Computed values

crystal & space group & case & method & remark & result \\
\hline
OH-terminated α-cristobalite SiO₂(101) with 4.9 single Si-OH groups per nm² & - & band of the umbrella of CH3 bonded to N (mixed with the antisymmetric deformation of CH3 bonded to N; 6 modes per cell) at the reacting site after the step La-O-H* + Hf(NMe2)4 → La-O-Hf(NMe2)3* + HNMe2 (earlier: LaCp3 binds at O-H and loses Cp as CpH, then H2O replaces the grafted group's Cp with OH, releasing CpH (twice)), simulation cell of 1.6 nm² & GGA-PBEsol & such values missed their lab check in r2SCAN+rVV10; another conformer than in r2SCAN+rVV10; other bonds also changed, which the equation doesn't show; the product may have lower forms & intensity-weighted centroid of the harmonic frequencies 1387 1/cm \\
bixbyite indium oxide & - & Pd_{In}, charge 0, spin 1/2, on the In site with 6 O at a mean 2.18 Å, about Ci symmetry, nucleus: O with 1 Pd at 2.06 Å and 3 In at 2.18 to 2.24 Å, 2.06 Å from the atom with the most spin, mean of 2 alike & DD-PBE0 on HSE06 geometries & - & ¹⁷O Fermi contact term -13.1 MHz; anisotropic ¹⁷O hyperfine coupling constant b (A∥ = a + 2b) -3.02 MHz; ¹⁷O quadrupole coupling constant -4.38 MHz; net spin within the atom's Voronoi cell 0.014 electrons \\
interstitial Ru in amorphous MgAl₂O₄ & - & E_F at midgap & HSE06 on r2SCAN geometries & not checked against measurements; a learned potential made the glass & most stable charge state 2 e \\
O vacancy with 2 La substituting for 2 adjacent Hf near the monoclinic HfO₂(001)/amorphous SiO₂ interface & - & distance to interface 1 = 0.2 Å, in m-HfO₂ & TASK & one site in one model; one charge is only metastable; the defect moves or rebonds away from this site; the same calculation in HSE06 missed its lab check & height of the 0/-1 charge-state transition level above the valence band maximum of monoclinic HfO₂ 5.82 eV \\
zinc-blende InSb & F-43m & interstitial Mn & DD-RSH-CAM & this charge state isn't settled & d_NN(Mn–Sb) at q = +2 2.85 Å \\
one Se atom on free-standing monolayer h-BN, four-atom hole around one N (that N and its three neighbours removed) & - & at its landing site & RPBE-D3(0) on r2SCAN+rVV10 geometries & bonds of the sheet break open & total magnetization 0.00 μB; magnitude of the strongest oppositely oriented atomic moment, PAW-sphere integration 0.35 μB; max. local moment magnitude (PAW sphere) 0.46 μB \\
Fe cluster of 5 atoms on β-Si₃N₄(101̄0) carrying 4.5 NH₂/nm² and 4.5 NH/nm² & - & putative global minimum, unreacted with the surface & rev-vdW-DF2 & the same calculation in r2SCAN+rVV10 missed its lab check; may include a change of the surface itself; rests on an intact structure that is metastable against reacting with the surface; a cluster changed between flat and heaped in this method; the flat form isn't level & island binding energy per atom with respect to well-separated adatoms (> 0 if bound) 1.94 eV; energy cost of dividing into two surface-bound clusters with 3 and 2 atoms 3.64 eV \\
amorphous InGaZnO4 (cooled at 270 K/ps) & - & O atom (bonded to 2 In and 1 Ga; 2.72 Å from the defect) at an O vacancy with one H 4.6 Å away (charge +1; as H on metal; the missing O was bonded to 1 In and 3 Zn; the metals nearest to the vacant site are Zn at 1.9 Å, Zn at 2.3 Å, In at 2.6 Å, Zn at 2.9 Å and Ga at 3.2 Å) & r²SCAN & not checked against measurements; a learned potential made the glass; includes a lasting rearrangement of the glass; without the cell's charged background, about 0.2 eV higher per unit of positive charge; with the core hole its sign may differ & ΔE_B(O 1s, initial state) with respect to the pristine-film O average 0.09 eV; initial-state O 1s core-level binding energy shift relative to the same atom in the defect-free structure 0.02 eV \\
adsorbed NH₂ on the (100) surface of iridium & - & A = 1.19 nm² & optB88-vdW//rev-vdW-DF2 & the surface itself rearranges; a forced packing, past saturation & E_form per adsorbate (mean, 14.3 nm⁻², reference states NH₃(g), H₂(g)) 0.07 eV \\
clean germanium (001) surface with a 2×1 reconstruction & - & reaction SnH4(g) → SnH3* + H* (dissociative adsorption; SnH3 goes to the Sn atom and H to the Ge atom) at the two atoms of one dimer (bare Ge and bare Sn), surface supercell of 2.56 nm² & HSE06-D3(BJ)//r2SCAN+rVV10 & not checked against measurements & reactant adsorption energy (negative if bound) -0.68 eV; energy change from the separated reactants to the product, at the best site located -1.79 eV \\
the aqueous cleavage of the Si-H bond of Si(OH)3-H by HF2⁻ with NH4⁺ & - & 3 further explicit waters, etchant at 1 mol/L, its parts already together, associative path & LC-ωPBE-D3(BJ)/SMD//B3LYP-D4 & this method missed its lab check & effective activation Gibbs energy at 25 °C (maximum rise above the lowest preceding minimum, reactants included) 67.7 kJ mol⁻¹; lg(k/s⁻¹) per bond from Eyring theory at 25 °C and c(preassociated etchant) = 1 mol/L 0.9 \\
clean silicon (001) surface with a 2×1 reconstruction & - & neutral Te atom on Si's site, surface supercell of 2.36 nm² & rev-vdW-DF2//r2SCAN+rVV10 & r2SCAN+rVV10 missed its lab check; a structure isn't fully relaxed; includes a rearrangement of the surface; may include the trapping of the dopant's carrier & E_seg(9→1), top layer, negative = favourable -3.20 eV; layer-9-to-layer-3 segregation energy, beneath-dimer-row position, negative values favour segregation -0.65 eV \\
ZnO (zinc oxide) & - & Li_{Zn}–N_{O} complex, charge -1, spin 1/2, about C3v symmetry, nucleus: O with 4 Zn at 1.96 to 2.02 Å, 3.07 Å from the atom with the most spin, mean of 3 alike & DD-PBE0 on HSE06 geometries & - & ¹⁷O Fermi contact term -11.9 MHz; anisotropic ¹⁷O hyperfine coupling constant b (A∥ = a + 2b) -4.07 MHz; ¹⁷O quadrupole coupling constant 0.42 MHz; net spin within the atom's Voronoi cell 0.021 electrons \\
InGaAs2 & - & recoiling As atom, CuAu-ordered zinc blende structure, bonded to 2 Ga and 2 In, 144-atom cell at 0 K, kicked along [1 -0.47 -0.69], 56° from pointing at a bonded neighbour, on a line that passes 1.2 Å from the In atom 4.8 Å ahead, one trajectory after a recoil of 13.1 eV & r²SCAN & not checked against measurements & stored energy E_stored of the displacement damage after structural relaxation 6.19 eV \\
AlN (aluminum nitride) & - & Ge_{Al}–Vac_{Al} complex, charge 0, spin 1, about C1 symmetry, nucleus: Al with 4 N at 1.87 to 1.92 Å, 4.59 Å from the atom with the most spin & DD-PBE0 on HSE06 geometries & the isotropic part lacks core polarization & a_iso(²⁷Al) -13.7 MHz; b(²⁷Al) = (A_∥ − A_iso)/2 0.45 MHz \\
AlN (space group P63mc) doped with 3.0×10²¹ cm⁻³ Se (6.25% of the N sublattice) & - & neutral dopants in a periodic supercell, undoped r2SCAN lattice parameters, without SOC & HSE06 on r2SCAN geometries & not checked against measurements; the structure may be peculiar to so small a cell & theoretical E_g between filled and empty bands (doped supercell, sampled k-points) 1.521 eV \\
van der Waals heterostructure of monolayer SnS₂ on polar monolayer In₂Te₃ (α-In₂Se₃ structure) & - & 2×2/√3×√3 supercell rotated by 30°, polar layer strained to match, change as the dipole flips from pointing away from SnS₂ to pointing toward it & optB86b-vdW & not checked against measurements; rough, as the gap is nearly or fully closed; sensitive to the choice of valence shells & energy difference per unit area (final minus initial) -0.92 meV Å⁻² \\
adsorbate-free Ta(110) & - & Ge atom (in GeH; bonded to H, and to 4 Ta of the surface) of reacted GeH4 (split into GeH (on Ta) and 3 × H (on Ta)), adsorbed at an areal density of 0.81/nm² & PBEsol ΔSCF on r2SCAN+rVV10 geometries & its lab check passed, but had no case like this; a 3p hole stands in for the 3d one; other products may be lower & Ge 3d5/2 binding energy (referenced to the Fermi level, calibrated to one measured line) 28.27 eV \\
reaction Rh(EtCp)* + H* → Rh* + EtCpH* on Rh(100) & - & EtCpH: 1-ethylcyclopentadiene & r2SCAN+rVV10//rev-vdW-DF2 & this method puts whole depositions too far uphill & ΔE of reaction with adsorbates at infinite separation 0.51 eV \\
polar orthorhombic (Pca21) Hf0.5Zr0.5O2 with Ce on 12.5% of the cation sites & - & (111) film at 0% biaxial strain, one quasi-random Hf14Zr14Ce4O64 cell, uniform polarization reversal through the tetragonal structure & r2SCAN+rVV10 & - & saddle-point volume per cation site 34.39 Å3; theoretical band-gap energy (at the transition state) 2.52 eV \\
one Nb atom on free-standing monolayer 1H-MoS2 with Re in place of one Mo & - & where it lands & r2SCAN+rVV10 & this method missed its lab check & absolute out-of-plane displacement from the sheet mid-plane 2.78 Å \\
(0001)-oriented hexagonal La₂O₃ with a hydroxylated surface carrying 10.0 OH sites per nm² & - & surface O atom (bonded to 2 H and 2 La; donating an H bond to O; 0.2 Å below the adsorbate-free surface's top heavy atom) beside reacted Cl2 (split into 2 × Cl (on La)), adsorbed at an areal density of 0.83/nm² & r2SCAN on r2SCAN+rVV10 geometries & one of several forms of this termination; the surface is metastable, as it has a lower form; other products may be lower; a little less sure, as it converged slowly & net Bader charge of the core-ionized oxygen atom, core-hole charge included -0.86 e \\
gas-phase dissociative ionization e⁻ + PMe2(OiPr) → PMe(OiPr)⁺ + CH3 + 2 e⁻ & - & - & ωB97M-V//ωB97X-D3(BJ) & not checked against measurements & minimum energy thermochemically required for the reaction at 0 K 9.85 eV \\
adsorbate-free Pd(111) & - & surface Pd atom (bonded to 9 Pd, and to C of the adsorbate; 0.1 Å above the adsorbate-free surface's top heavy atom) beside the adsorbed product of the step ZnEt2 → ZnEt* + Et*, adsorbed at an areal density of 0.95/nm² & r2SCAN+rVV10 & the product may have lower forms & smallest bonded Pd–Pd distance 2.74 Å; longest Pd-Pd bond distance 2.86 Å; d(Pd–C_ads) 2.04 Å \\